DFT results

compound; space group; case; method; remark; result
Nb3CoAl3Ga2; P-62m; fixed Nb3CoAl3Si2 cell; r2SCAN; -; computed bandgap energy 0.00 eV
Cd4ZnSeTe4; I-4m2; -; vdW-DF3-opt1; -; me* 0.04 mₑ
CaZrPbO5; P-1; uniaxially strained by +2.4% along [100]; PET-OMAD-S (machine-learned potential); -; "strain-induced change in total energy 3.379 meV/atom; uniaxial stress (tension positive) 3.215 GPa"
TiMo2Sb; P42/mmc; -; r2SCAN; -; "density 9.051 g/cm^3; mean distance to the closest neighbouring atom 2.610 Å; unit-cell parameter a 5.122 Å; c-axis lattice parameter 5.056 Å; ⟨dNN⟩ (Mo site, 14-fold coordination) 2.961 Å"
MnAu5; P-62m; -; TM; -; total magnetic moment per atom 0.72 μB/atom
TiCu2Ni2; I4/mmm; -; PBEsol; -; E_f -0.05 eV per atom
Si2Sb2Te3Se3; P1; -; LDA; -; E_f -0.20 eV per atom
Sc4Bi2AsTe; Cmmm; -; r2SCAN; -; average DOS within approximately ±0.2 eV of the Fermi level 0.380 states/eV per atom
Mg2Ir2Al; Immm; -; r²SCAN+SOC; -; E_f -0.55 eV per atom
SrMg2N2; P-3m1; [1-100] axis strained by +1.5%, remaining dimensions unchanged; OFR2; -; computed minimum direct band gap 1.942 eV
Ta2MoWS8; P1; -; optB86b-vdW; doubtful: it includes the strain energy of another functional's geometry; E_f -1.11 eV per atom
LaPdCuZn; R3m; -3.6% biaxial strain in the (11-20) plane; PBEsol; -; softest optical mode frequency at q = 0 (negative if unstable) 83.85 1/cm
Mg2SnSiAs4; I-4; -; r2SCAN; without LO-TO splitting; highest optical phonon frequency at Γ 379 1/cm
SnPbGeTe3; Cc; -; SevenNet-l3i5 (machine-learned potential); -; E_f -0.26 eV per atom
LaYAgCu; P4mm; -; PET-MAD-S 1.6 (machine-learned potential); without LO-TO splitting; highest optical phonon frequency at Γ 140 1/cm
HfMoSi2C4; P3m1; -; r2SCAN; -; softest optical mode frequency at q = 0 (negative if unstable) 40.53 1/cm